## α-cristobalite SiO2(101) with 4.9 single silanols per nm², O atom (in C3H9O4Si; bonded to C and Si; accepting an H bond from O) of the adsorbed product of the step O-SiHMe(OEt)* + O3 → O-SiMe(OEt)(OOOH)* (earlier: SiHMe(OEt)2 binds at O-H and loses OEt as EtOH), coverage 0.61 per nm²
PBEsol ΔSCF on r2SCAN+rVV10 geometries results
remark: its lab check passed, but had no case like this; the product may have lower forms
O 1s core ionization energy (relative to the vacuum level of the surface with no adsorbate, calibrated using one experimental peak): 538.32 eV
oxygen 1s core-electron binding energy shift (ΔCEBE) from the same level in the substrate: 0.38 eV

## bare NiSi(010), in the setting Pnma, whose b is the shortest axis, O atom (bonded to C and Ti, and to Si of the surface; one of 3 alike) of intact adsorbed Ti(OMe)4, coverage 0.89 per nm²
PBEsol ΔSCF on r2SCAN+rVV10 geometries results
remark: its lab check passed, but had no case like this; the thin slab distorts; the surface is metastable, as it has a lower form; partly dissociated, with a bond stretched by over 18%
O 1s core-level binding energy (CLBE, Fermi-level reference, aligned to one measured peak): 532.85 eV